When AsGe5Nb6Sc4 [Amm2] (distant pair) is calculated with PET-OMAD-S (machine-learned potential), the pairwise interaction energy ΔE_int (positive = repulsive) is 0.021 eV.

When B3Ga10Mg2N3P12 [Cm] (distant pair) is calculated with PET-OMat-S (machine-learned potential) (remark: doubtful: the cells may differ in a second way, such as a distortion that only some of them made, so their differences needn't come from the stated change), the pairwise interaction energy ΔE_int (positive = repulsive) is 1.743 eV.

When ordered Rb2AgAsSe0.5S3.5 [P1] (middle impurity pair) is calculated with r²SCAN, the pairwise interaction energy ΔE_int (positive = repulsive) is -0.015 eV.

When In2CdGa5Se6S2 [R3m] (close pair) is calculated with r2SCAN+D3(BJ) (remark: doubtful: the reference from which the result counts may be unsound), the pairwise interaction energy ΔE_int (positive = repulsive) is -0.724 eV.

We ran HSE on Ti6Zn5CoN2 [Imma] (far pair) (remark: doubtful: it includes the strain energy of another functional's geometry) and found that its pairwise interaction energy ΔE_int (positive = repulsive) is -0.093 eV.

When Ga4Al4ON7 [Cm] (close pair) is calculated with HSE (remark: doubtful: it includes the strain energy of another functional's geometry), the pairwise interaction energy ΔE_int (positive = repulsive) is 0.273 eV.

We ran WC on ordered Hg0.25Zn0.75Se0.125S0.875 [P1] (middle impurity pair) (remark: doubtful: it includes the strain energy of another functional's geometry) and found that its pairwise interaction energy ΔE_int (positive = repulsive) is 0.076 eV.

When C4S4V7Zr [C2/m] (closely spaced dopants) is calculated with HSE (remark: doubtful: it includes the strain energy of another functional's geometry), the pairwise interaction energy ΔE_int (positive = repulsive) is -0.309 eV.

We ran r²SCAN on AgMg7Si4 [Cm] (middle impurity pair) (remark: doubtful: the reference from which the result counts may be unsound) and found that its pairwise interaction energy ΔE_int (positive = repulsive) is 0.555 eV.

We ran PET-MAD-S 1.6 (machine-learned potential) on Ir4Sn7Zn [Fd-3m] (distant pair) and found that its pairwise interaction energy ΔE_int (positive = repulsive) is -0.097 eV.

When NaTi7Al4N4 [Aem2] (far pair) is calculated with HISS (remark: doubtful: it includes the strain energy of another functional's geometry), the pairwise interaction energy ΔE_int (positive = repulsive) is -0.099 eV.

When Sc7Se12Te2Y7 [R3] (distant pair) is calculated with r2SCAN+SOC (remark: doubtful: it includes the strain energy of another functional's geometry), the pairwise interaction energy ΔE_int (positive = repulsive) is -0.059 eV.

When C15Hf2Nb16 [P1] (closely spaced dopants) is calculated with r²SCAN (remark: doubtful: the reference from which the result counts may be unsound), the pairwise interaction energy ΔE_int (positive = repulsive) is 0.140 eV.

When Ag3Rb3SbSe8 [P1] (closely spaced dopants) is calculated with r²SCAN (remark: doubtful: the reference from which the result counts may be unsound), the pairwise interaction energy ΔE_int (positive = repulsive) is 0.644 eV.

We ran r²SCAN on K5SrNa2Ag4As4 [P1] (far pair) (remark: doubtful: the reference from which the result counts may be unsound) and found that its pairwise interaction energy ΔE_int (positive = repulsive) is 0.023 eV.

We ran GGA-PBEsol on Al21Si2P10As9 [P1] (middle pair) (remark: doubtful) and found that its pairwise interaction energy ΔE_int (positive = repulsive) is -0.068 eV.